First-principles data

Formula, Symmetry, System, Theory, Atomic volume [Å³/atom]
tetragonal Ta₂HgO₆, "P4₂/mnm, tetragonal", (001) in-plane biaxial strain of +3%, SevenNet-l3i5 (machine-learned potential), 13.6
orthorhombic Os₃O₆Br₅Cl, "Fmm2, orthorhombic", -, r2SCAN+D3(BJ), 20.4
Nb6FeSn2, P-62m, -, PET-OMat-S (machine-learned potential), 18.5
tetragonal In₆Co, "P4/mmm, tetragonal", uniaxial strain ε = +1% along [100], r2SCAN meta-GGA, 23.2